{"compound": "Ca2O3V", "space_group": "P-3m1", "method": "r2SCAN+U", "atomic volume [Å3/atom]": 12.3}
{"compound": "Cs3SrSiS4I", "space_group": "C2/c", "method": "r2SCAN", "atomic volume [Å3/atom]": 35.7}